Simulation summary

zinc-blende InP in F-43m, interstitial B, with the pure elements as reservoirs by HSE06 hybrid DFT (remark: a lower state may be missing; not checked against measurements) => energy of defect formation with the Fermi level at the gap centre 3.44 eV, most stable charge state with the Fermi level at midgap 1 e, formation energy at the VBM for charge state +3 1.99 eV, formation energy at the VBM for charge state +1 2.73 eV, formation energy at the VBM for charge state 0 4.11 eV
ferroelectric lithium metatantalate, yttrium dopant on a lithium site, atoms exchanged with reservoirs of the pure elements by r2SCAN with HSE06 band edges (remark: not checked against measurements) => energy of defect formation with the Fermi level at the gap centre -4.22 eV, most stable charge state with the Fermi level at midgap 2 e
In₃AlAs₄ in P4̄3m, iron dopant on an aluminum site, ordered alloy, elemental reference states for all atomic chemical potentials by r2SCAN+rVV10 with HSE06 band edges (remark: not checked against measurements) => energy of defect formation with the Fermi level at the gap centre 1.91 eV, most stable charge state with the Fermi level at midgap 0.00 e
hafnium zirconate in Cmmm, erbium dopant on a hafnium site, atoms exchanged with reservoirs of the pure elements by HSE06 hybrid DFT (remark: a lower state may be missing; a hybrid suits this metal reservoir poorly; the guest's 4f shell is frozen; not checked against measurements) => energy of defect formation with the Fermi level at the gap centre 1.04 eV, most stable charge state with the Fermi level at midgap -1 e, formation energy at the VBM for charge state +1 3.06 eV, formation energy at the VBM for charge state 0 3.36 eV, formation energy at the VBM for charge state -1 3.70 eV
rock-salt magnesia, carbon dopant on an oxygen site, atoms exchanged with reservoirs of the pure elements by rev-vdW-DF2 with HSE06 band edges (remark: not checked against measurements) => energy of defect formation with the Fermi level at the gap centre 10.10 eV, most stable charge state with the Fermi level at midgap 0.00 e
beta-Ga2O3 in C2/m, Se on O's site, on the 4i site with 3 Ga neighbours at a mean 1.91 Å, with the pure elements as reservoirs by r2SCAN with HSE06 band edges (remark: not checked against measurements) => energy of defect formation with the Fermi level at the gap centre 4.42 eV, most stable charge state with the Fermi level at midgap 0.00 e
boron nitride in F4̄3m, iron dopant on a boron site, atoms exchanged with reservoirs of the pure elements by rev-vdW-DF2 with HSE06 band edges (remark: not checked against measurements) => energy of defect formation with the Fermi level at the gap centre 7.55 eV, most stable charge state with the Fermi level at midgap 0.00 e
α-aluminium oxide, manganese dopant on an aluminum site, atoms exchanged with reservoirs of the pure elements by r2SCAN with HSE06 band edges (remark: not checked against measurements) => energy of defect formation with the Fermi level at the gap centre 3.61 eV, most stable charge state with the Fermi level at midgap 0.00 e
alpha-aluminum trifluoride, yttrium dopant on an aluminum site, atoms exchanged with reservoirs of the pure elements by r2SCAN with HSE06 band edges (remark: not converged with the cell's size; not checked against measurements) => energy of defect formation with the Fermi level at the gap centre -0.90 eV, most stable charge state with the Fermi level at midgap 0.00 e
wurtzite aluminium nitride in P6₃mc, arsenic dopant on a nitrogen site, atoms exchanged with reservoirs of the pure elements by r2SCAN with HSE06 band edges (remark: not checked against measurements) => energy of defect formation with the Fermi level at the gap centre 5.70 eV, most stable charge state with the Fermi level at midgap 0.00 e
ScAl₇N₈ in Cm, arsenic in an interstitial position, ordered alloy, elemental reference states for all atomic chemical potentials by HSE06 hybrid DFT (remark: a lower state may be missing; not checked against measurements) => energy of defect formation with the Fermi level at the gap centre 7.04 eV, most stable charge state with the Fermi level at midgap 0.00 e, formation energy at the VBM for charge state +3 0.62 eV, formation energy at the VBM for charge state +1 4.82 eV, formation energy at the VBM for charge state 0 7.04 eV, formation energy at the VBM for charge state -1 10.58 eV
2H-MoS2 in P63/mmc, interstitial Cl, with the pure elements as reservoirs by rev-vdW-DF2 with HSE06 band edges (remark: a lower state may be missing; not converged with the cell's size; not checked against measurements) => energy of defect formation with the Fermi level at the gap centre 2.19 eV, most stable charge state with the Fermi level at midgap -1 e
zinc-blende boron monophosphide in F4̄3m, tungsten dopant on a boron site, atoms exchanged with reservoirs of the pure elements by rev-vdW-DF2 with HSE06 band edges (remark: not converged with the cell's size; not checked against measurements) => energy of defect formation with the Fermi level at the gap centre 5.98 eV, most stable charge state with the Fermi level at midgap 0.00 e
tetraboron carbide in Cm, germanium dopant on a carbon site, Wyckoff 2a site with 6 B neighbours, mean distance 1.74 Å, chemical potentials set to the elemental phases by HSE06 hybrid DFT (remark: not checked against measurements) => energy of defect formation with the Fermi level at the gap centre 2.48 eV, most stable charge state with the Fermi level at midgap 0.00 e, formation energy at the VBM for charge state 0 2.48 eV
bixbyite yttrium(III) oxide, copper dopant on an yttrium site, Wyckoff 8a site with 6 O neighbours, mean distance 2.28 Å, chemical potentials set to the elemental phases by HSE06 hybrid DFT (remark: a hybrid suits this metal reservoir poorly; not checked against measurements) => energy of defect formation with the Fermi level at the gap centre 8.76 eV, most stable charge state with the Fermi level at midgap -1 e, formation energy at the VBM for charge state +2 9.06 eV, formation energy at the VBM for charge state +1 9.52 eV, formation energy at the VBM for charge state 0 10.03 eV, formation energy at the VBM for charge state -1 11.58 eV
elemental silicon-I, substitutional chlorine atom, atoms exchanged with reservoirs of the pure elements by rev-vdW-DF2 with HSE06 band edges (remark: not checked against measurements) => energy of defect formation with the Fermi level at the gap centre 2.11 eV, most stable charge state with the Fermi level at midgap 1 e
tellurantimony (antimony tritelluride), phosphorus dopant on an antimony site, atoms exchanged with reservoirs of the pure elements by rev-vdW-DF2 with HSE06 band edges (remark: an unsure finite-size correction; not checked against measurements) => energy of defect formation with the Fermi level at the gap centre 0.78 eV, most stable charge state with the Fermi level at midgap 0.00 e
GeSi3 in P-4m2, Sb on Si's site, an ordered alloy, on the 2g site with 2 Si + 2 Ge neighbours at a mean 2.38 Å, with the pure elements as reservoirs by HSE06 hybrid DFT (remark: not checked against measurements) => energy of defect formation with the Fermi level at the gap centre 0.57 eV, most stable charge state with the Fermi level at midgap 1 e, formation energy at the VBM for charge state +1 0.11 eV
Al₇BN₈ in Cm, sulfur dopant on a nitrogen site, ordered alloy, Wyckoff position 2a, neighbors: 1 B + 3 Al, mean distance 1.83 Å, elemental reservoirs by rev-vdW-DF2 with HSE06 band edges (remark: a lower state may be missing; not converged with the cell's size; not checked against measurements) => energy of defect formation with the Fermi level at the gap centre 2.02 eV, most stable charge state with the Fermi level at midgap 1 e
zinc-blende gallium(III) arsenide, oxygen dopant on an arsenic site, atoms exchanged with reservoirs of the pure elements by rev-vdW-DF2 with HSE06 band edges (remark: not checked against measurements) => energy of defect formation with the Fermi level at the gap centre -0.68 eV, most stable charge state with the Fermi level at midgap 0.00 e
monoclinic arsenic(III) selenide, hafnium dopant on an arsenic site, 3-fold Se-coordinated 4e site, d_avg = 2.42 Å, each μ fixed at its elemental-phase value by rev-vdW-DF2 with HSE06 band edges (remark: not checked against measurements) => energy of defect formation with the Fermi level at the gap centre -1.97 eV, most stable charge state with the Fermi level at midgap 1 e
rutile GeO2 in P42/mnm, Si on Ge's site, with the pure elements as reservoirs by r2SCAN with HSE06 band edges (remark: not checked against measurements) => energy of defect formation with the Fermi level at the gap centre -2.91 eV, most stable charge state with the Fermi level at midgap 0.00 e
alpha-trisilicon tetranitride in P31c, lithium in an interstitial position, atoms exchanged with reservoirs of the pure elements by r2SCAN with HSE06 band edges (remark: a lower state may be missing; not checked against measurements) => energy of defect formation with the Fermi level at the gap centre -0.51 eV, most stable charge state with the Fermi level at midgap 1 e
disilicon dinitride oxide in Cmc2₁, sulfur dopant on a nitrogen site, atoms exchanged with reservoirs of the pure elements by rev-vdW-DF2 with HSE06 band edges (remark: not converged with the cell's size; not checked against measurements) => energy of defect formation with the Fermi level at the gap centre 3.58 eV, most stable charge state with the Fermi level at midgap 1 e